First-principles data

r2SCAN gives an O atom (bonded to 4 In; 3.80 Å from the defect) at an O vacancy holding one H (charge +1; as H on metal; the missing O was bonded to 1 In, 1 Ga and 2 Zn; nearest metals Ga at 1.9 Å, Zn at 2.1 Å, Zn at 2.5 Å, In at 2.6 Å and Ga at 3.5 Å) in amorphous InGaZnO4 (cooled at 3 K/ps) (remark: not checked against measurements; a learned potential made the glass; without the cell's charged background, about 0.2 eV higher per unit of positive charge; with the core hole its sign may differ) an O 1s binding energy shift without final-state effects, relative to the O average in the defect-free film of 0.76 eV and an initial-state contribution to the O 1s binding energy shift, referenced to the same atom with no defect present of -0.02 eV.
r2SCAN gives an O atom (bonded to 2 In and 2 Ga; 3.32 Å from the defect) at an O vacancy (charge 0; the missing O was bonded to 2 In and 1 Ga; nearest metals Ga at 1.6 Å, In at 1.9 Å, In at 2.4 Å, Ga at 3.0 Å and Ga at 3.4 Å) in amorphous In-Ga oxide (In:Ga = 1:2) (remark: not checked against measurements; a learned potential made the glass; with the core hole its sign may differ) an O 1s binding energy shift without final-state effects, relative to the O average in the defect-free film of 0.34 eV and an initial-state contribution to the O 1s binding energy shift, referenced to the same atom with no defect present of 0.10 eV.
r2SCAN predicts that an O atom (bonded to 1 Ga and 3 Zn; 3.22 Å from the defect) at an O vacancy holding one H (charge +1; as H on metal; the missing O was bonded to 3 In; nearest metals In at 2.0 Å, In at 2.5 Å, Zn at 2.8 Å, In at 2.9 Å and In at 3.3 Å) in amorphous In-Ga-Zn-O (In:Ga:Zn = 4:2:3) (remark: not checked against measurements; a learned potential made the glass; without the cell's charged background, about 0.2 eV higher per unit of positive charge; with the core hole its sign may differ) has an O 1s binding energy shift without final-state effects, relative to the O average in the defect-free film of 0.16 eV and an initial-state contribution to the O 1s binding energy shift, referenced to the same atom with no defect present of 0.16 eV.